Calculated properties

At the r²SCAN+rVV10 level, α-PbO2-type TiO2 with 1 Sc for Ti and 1 Sb for Ti in 16 formula units (lowest arrangement found, stress-free, space group P1) (remark: not checked against measurements; the α-PbO2-type cell's phonons weren't tested) shows an average length of the bonds to titanium of 1.940 Å, an effective CN of Ti atoms of 5.5, an average length of the bonds to antimony of 1.984 Å, an effective CN of Sb atoms of 6, an average length of the bonds to scandium of 2.076 Å and an effective CN of Sc atoms of 5.9.
At the r²SCAN+rVV10 level, rutile TiO2 with 1 La for Ti and 1 Sb for Ti in 16 formula units (lowest arrangement found, stress-free, space group P1) (remark: not checked against measurements; the rutile cell is partly reconstructed; the rutile cell can't hold a distortion that may lower it) shows an average length of the bonds to titanium of 1.950 Å, a d_min of Ti bonds of 1.818 Å, an effective CN of Ti atoms of 5.7, a largest titanium shift from the ideal position of 0.19 Å, an average length of the bonds to antimony of 1.995 Å and a d_min of Sb bonds of 1.984 Å.